Calculated properties

| crystal | space group | case | method | remark | result |
|---|---|---|---|---|---|
| sixfold-coordinated site on ScF3(100) | - | ligand transfer F* + TiCl4 → Cl* + TiFCl3, which hands Cl to a top Sc atom (originally bonded to 6 F), A = 1.62 nm² per surface cell | ωB97M-V//r2SCAN+rVV10 | not checked against measurements | adsorption energy before reaction (negative if bound) -1.78 eV; reaction energy (from the separated reactants to the separated products) -0.25 eV; reaction energy (from the separated reactants to the adsorbed products, before desorption) -1.01 eV; desorption energy of the gaseous product 0.75 eV |
| cubic silicon | #227 | magnesium interstitial at the 90° Shockley partial, Burgers vector 1/6⟨112⟩, line along ⟨110⟩, glide plane (111), core structure: glide set, with the single-period reconstruction, one defect per 15.4 Å of line | r2SCAN | this method missed its lab check; the clean core has a lower form, which was corrected for | binding energy to the dislocation (positive if they attract, Fermi level at mid-gap, charge +1 at the core and +2 in the bulk) 0.91 eV; binding energy to the dislocation (positive if they attract, charge +2) 0.73 eV; binding energy to the dislocation (positive if they attract, charge +1) 1.10 eV |
| alpha-quartz germanium dioxide | - | Hf substituting for Ge, charge +1, spin 1/2, about C1 symmetry, nucleus: O with 1 Ge at 1.74 Å and 1 Hf at 1.90 Å, 3.05 Å from the atom with the most spin | r2SCAN on HSE06 geometries | in a test radical the isotropic part was over 25% off the all-electron value | isotropic ¹⁷O hyperfine coupling a -10.5 MHz; axial ¹⁷O hyperfine coupling b (A∥ = a + 2b) -13.1 MHz |
| C-type yttrium oxide | - | defect pair of Ge substituting for Y and an O self-interstitial, charge 0, spin 1/2, on the Y site with 6 O at a mean 2.28 Å, about C1 symmetry, nucleus: Y with 7 O at 2.17 to 3.03 Å, 2.17 Å from the atom with the most spin | HSE06 | this charge is never the stable one; the isotropic part lacks core polarization | principal ⁸⁹Y hyperfine value (smallest in size) 3.73 MHz; principal ⁸⁹Y hyperfine value (middle in size) 4.50 MHz; principal ⁸⁹Y hyperfine value (largest in size) 4.95 MHz |
| monoclinic gallium oxide | - | defect pair of Be substituting for Ga and C substituting for O, charge 0, spin 1/2, on the Ga site with 4 O at a mean 1.84 Å and the O site with 3 Ga at a mean 1.87 Å, about C1 symmetry, nucleus: Ga with 3 O at 1.83 to 1.89 Å and 1 C at 1.96 Å, 1.96 Å from the atom with the most spin | HSE06 | this charge is never the stable one; the isotropic part lacks core polarization | isotropic ⁶⁹Ga hyperfine coupling a -43.2 MHz; axial ⁶⁹Ga hyperfine coupling b (A∥ = a + 2b) 10.9 MHz |
| B1 CaO with 8 substitutional Be on the Ca sublattice per 16-formula-unit supercell | - | single-domain crystal at 0 K modeled by one zero-stress SQS, strain held fixed, space group P1, pseudocubic lattice constants a ≤ b ≤ c | r2SCAN+rVV10 with PBEsol's Born charges and ε∞ | not checked against measurements; the rock-salt cell is probably only metastable; the rock-salt cell is partly reconstructed | permittivity between fields of ±1 MV/cm (along c) 11.4; polarization induced by 1 MV/cm (along c) 0.92 μC/cm²; energy density stored at 1 MV/cm (along c) 0.46 J/cm³ |
| CH3 adsorbed on Ru(0001) with an Cl precoverage of 5.9 nm⁻² | - | lateral cell area: 1.02 nm² | optB88-vdW//rev-vdW-DF2 | the same calculation in rev-vdW-DF2 missed its lab check on clean surfaces | adsorption energy (negative if bound) -2.12 eV; change in adsorption energy from the clean surface (positive if weaker) 0.22 eV |
| amorphous In-Ga oxide (In:Ga = 1:5) | - | O atom (bonded to 1 In and 2 Ga; 2.91 Å from the defect) (the lower in coupling of 2 such) at an O vacancy (charge +2; the missing O was bonded to 1 In and 2 Ga; nearest metals In at 1.9 Å, Ga at 2.0 Å, Ga at 2.6 Å, Ga at 2.7 Å and In at 3.3 Å) | HSE06 on r2SCAN geometries | such values missed their lab check; a learned potential made the glass; includes a lasting rearrangement of the glass; the sign means little, as η is near 1 | quadrupole coupling C_Q of ¹⁷O 4.03 MHz |